When Ruddlesden-Popper SrLa<sub>2</sub>Al<sub>2</sub>O<sub>7</sub> (I4/mmm) (at 600 K) is calculated with r2SCAN, the frequency below which heat is carried in 100 nm grains (50%) is 143 cm-1 and the frequency below which heat is carried in 100 nm grains (90%) is 476 cm-1.